Calculated properties

Q: What does r²SCAN+SOC give for a neutral vacancy on the Sr sublattice (12-fold site) in Pd₄Sb₄Sr₃ (#47) (33-atom supercell)?
A: The density of states N(E) averaged over approximately EF ± 0.4 eV is 0.355 states/eV per atom.

Task: estimate the GGA-PBEsol result for a film, in (110) orientation, of NbTaTi₃ (around 10 Å in thickness, indices relative to the ordered structure's axes, outermost Nb exchanged for V).
Answer: E_vac − EF 3.66 eV

Task: estimate the HSE result for MnGa6 (Cmcm).
Answer: density of states N(E) averaged over approximately EF ± 0.4 eV 0.209 states/eV per atom

Task: estimate the GGA-PBEsol result for the (110) surface of Zr5Fe4Rh (P4/mmm) (4.5 Å film).
Answer: magnetic moment 0.33 Bohr magnetons per atom